DFT results

According to HSE06, Ni₅InAs (P4/mmm, tetragonal) has a calculated Eg of 0.0 eV.

At the HSE06 level, FeCo₂InN (P4/mmm, tetragonal) shows a calculated Eg of 0.0 eV.

According to r2SCAN, MgAu₆Sn (P4/mmm, tetragonal) has a calculated Eg of 0.0 eV.

At the r2SCAN level, Ti6AgIn5 (Cmmm) shows a calculated Eg of 0.0 eV.

At the HSE06 level, TiIrCuSn (F4̄3m, cubic) shows a calculated Eg of 0.8 eV.

At the r2SCAN level, Ag₃Al₄ (I4mm, tetragonal) shows a calculated Eg of 0.0 eV.

According to HSE06, La₂PN₄ (Pnma, orthorhombic) has a calculated Eg of 0.0 eV.

According to r2SCAN+U, FeP₂TeO₈ (P1̄, triclinic) has a calculated Eg of 2.6 eV.

According to r2SCAN, NaLi₂PdF₈ (P2/m, monoclinic) has a calculated Eg of 1.2 eV.

At the GW (G0W0@r2SCAN) level, ZnSeO₃ (Pnma, orthorhombic) shows a calculated Eg of 5.9 eV.

At the r2SCAN+rVV10 level, Ta2NbTe2S4 (P3m1) shows a calculated Eg of 0.0 eV.

According to r2SCAN+rVV10, Cs2NaScP2 (Ibam) has a calculated Eg of 1.5 eV.

At the HSE06 level, (C₂H₆OS)(CHBr₃) (Cc, monoclinic) shows a calculated Eg of 4.5 eV.

At the r2SCAN+rVV10 level, Tl₃Ce₂BiSe₆ (C2/m, monoclinic) shows a calculated Eg of 0.5 eV.

According to r2SCAN+rVV10, C₂H₇O₈PSr (P2₁/c, monoclinic) has a calculated Eg of 5.6 eV.

According to HSE06, Cu₄HfTe₄ (I4̄2m, tetragonal) has a calculated Eg of 2.0 eV.

According to HSE06, TlAsClF₃ (P1̄, triclinic) has a calculated Eg of 4.9 eV.

At the HSE06 level, Na₃FeB₄O₉ (P2₁/m, monoclinic) shows a calculated Eg of 4.5 eV.

At the HSE06 level, BaSrPdF6 (Aea2) shows a calculated Eg of 4.0 eV.

At the r2SCAN level, Ti₂Rh₅Si (Pbam, orthorhombic) shows a calculated Eg of 0.0 eV.

According to HSE06, RbTlPbO₃ (P2₁/m, monoclinic) has a calculated Eg of 2.1 eV.

At the HSE06 level, Cs₂GaTiI₆ (Immm, orthorhombic) shows a calculated Eg of 2.0 eV.

According to r2SCAN, NiRuIrPt (P4mm, tetragonal) has a calculated Eg of 0.0 eV.

At the HSE06 level, C₈H₁₀N₄NiO₆ (P2₁/c, monoclinic) shows a calculated Eg of 5.1 eV.